Simulation summary

Crystal	Case	Theory	Remark	Result
amorphous In-Ga-Zn oxide (In:Ga:Zn = 4:2:3)	O atom (bonded to 2 In, 1 Ga and 1 Zn; 2.77 Å from the defect) at an O vacancy holding two H (charge +2; as one H on metal and a hydroxyl; the missing O was bonded to 3 In; nearest metals In at 2.0 Å, In at 2.2 Å, In at 2.2 Å, Ga at 3.0 Å and Zn at 3.1 Å)	r2SCAN meta-GGA	such values missed their lab check; a learned potential made the glass	oxygen-17 quadrupolar coupling C_Q -2.59 MHz; EFG asymmetry parameter η 0.68
amorphous mixed oxide of indium, gallium and zinc in the atomic proportions 2:1:1	O atom (of a hydroxyl; neighbours In at 2.20 Å (which has 5 O), In at 2.27 Å (6 O), In at 2.42 Å (6 O); H at 0.970 Å; 0.97 Å from the defect) at interstitial H (charge +1; as a hydroxyl; nearest metals In at 2.6 Å, In at 2.7 Å, In at 2.7 Å, Zn at 2.8 Å and Ga at 3.2 Å)	HSE06 on r2SCAN geometries	such values missed their lab check; a learned potential made the glass	oxygen-17 quadrupolar coupling C_Q -6.17 MHz; EFG asymmetry parameter η 0.87
amorphous indium-zinc oxide (1:3 In:Zn)	O atom (bonded to 2 In and 2 Zn; 3.23 Å from the defect) at interstitial H (charge +1; as a hydroxyl; nearest metals Zn at 2.5 Å, In at 2.6 Å, Zn at 2.6 Å, Zn at 2.6 Å and Zn at 2.6 Å)	LAK on r2SCAN geometries	such values missed their lab check; a learned potential made the glass	oxygen-17 quadrupolar coupling C_Q 2.20 MHz
InGaZnO4 (amorphous)	O atom (bonded to 2 Ga and 1 Zn; 2.91 Å from the defect) at an O vacancy (charge +2; the missing O was bonded to 1 In, 1 Ga and 2 Zn; nearest metals Zn at 1.9 Å, Ga at 2.4 Å, Zn at 2.5 Å, In at 2.6 Å and Ga at 3.4 Å)	r2SCAN meta-GGA	such values missed their lab check; a learned potential made the glass; includes a lasting rearrangement of the glass	oxygen-17 quadrupolar coupling C_Q 5.72 MHz; EFG asymmetry parameter η 0.53
amorphous mixed oxide of indium, gallium and zinc in the atomic proportions 5:1:6	O atom (bonded to 1 In and 3 Zn at 1.92 to 2.47 Å), melt-quench model no. 3, without defects	r2SCAN meta-GGA	such values missed their lab check; a learned potential made the glass	oxygen-17 quadrupolar coupling C_Q 3.69 MHz; EFG asymmetry parameter η 0.83
amorphous mixed oxide of indium, gallium and zinc in the atomic proportions 5:1:3	O atom (bonded to 3 In and 1 Zn at 1.94 to 2.31 Å), melt-quench model no. 4, without defects	LAK on r2SCAN geometries	such values missed their lab check; a learned potential made the glass	oxygen-17 quadrupolar coupling C_Q 2.51 MHz
amorphous mixed oxide of indium, gallium and zinc in the atomic proportions 2:1:2	O atom (bonded to 2 In and 1 Zn; 3.09 Å from the defect) at an O vacancy (charge 0; the missing O was bonded to 1 In and 3 Zn; nearest metals Zn at 1.5 Å, Zn at 1.6 Å, In at 2.0 Å, Zn at 3.1 Å and Ga at 3.6 Å)	r2SCAN meta-GGA	such values missed their lab check; a learned potential made the glass	oxygen-17 quadrupolar coupling C_Q 5.21 MHz; EFG asymmetry parameter η 0.58
amorphous In-Ga-Zn oxide (In:Ga:Zn = 1:1:4)	O atom (bonded to 1 In, 1 Ga and 1 Zn; 3.62 Å from the defect) at interstitial H (charge +1; as a hydroxyl; nearest metals Zn at 2.3 Å, Zn at 2.4 Å, Zn at 2.5 Å, Zn at 2.6 Å and In at 2.7 Å)	HSE06 on r2SCAN geometries	such values missed their lab check; a learned potential made the glass	oxygen-17 quadrupolar coupling C_Q 5.86 MHz
amorphous mixed oxide of indium, gallium and zinc in the atomic proportions 4:1:1	O atom (bonded to 2 In, 1 Ga and 1 Zn; 2.71 Å from the defect) at an O vacancy holding two H (charge +2; as one H on metal and a hydroxyl; the missing O was bonded to 3 In and 1 Zn; nearest metals Zn at 1.9 Å, In at 2.1 Å, In at 2.2 Å, In at 2.4 Å and In at 3.6 Å)	LAK on r2SCAN geometries	such values missed their lab check; a learned potential made the glass	oxygen-17 quadrupolar coupling C_Q -1.92 MHz
amorphous mixed oxide of indium, gallium and zinc in the atomic proportions 2:2:1	O atom (bonded to 1 In, 1 Ga and 1 Zn; 3.15 Å from the defect) at interstitial H (charge -1; as a hydroxyl; nearest metals Ga at 2.3 Å, In at 2.5 Å, In at 2.7 Å, In at 2.9 Å and Zn at 3.2 Å)	HSE06 on r2SCAN geometries	such values missed their lab check; a learned potential made the glass; metals trap two of the electrons, and in HSE06 such forms are almost never as stable as charge +1	oxygen-17 quadrupolar coupling C_Q -6.19 MHz
amorphous mixed oxide of indium, gallium and zinc in the atomic proportions 1:3:6	O atom (bonded to 4 Zn; 3.07 Å from the defect) at an O vacancy holding one H (charge -1; as H on metal; the missing O was bonded to 1 Ga and 3 Zn; nearest metals Zn at 1.4 Å, Zn at 1.4 Å, Zn at 1.6 Å, Zn at 3.4 Å and Zn at 3.4 Å)	HSE06 on r2SCAN geometries	such values missed their lab check; a learned potential made the glass; metals trap two of the electrons, and in HSE06 such forms are almost never as stable as charge +1; the sign means little, as η is near 1	oxygen-17 quadrupolar coupling C_Q 2.19 MHz
amorphous In-Ga oxide (In:Ga = 1:1)	O atom (bonded to 2 In and 1 Ga at 1.83 to 2.19 Å), defect-free, quenched sample 4	HSE06 on r2SCAN geometries	such values missed their lab check; a learned potential made the glass	oxygen-17 quadrupolar coupling C_Q 5.34 MHz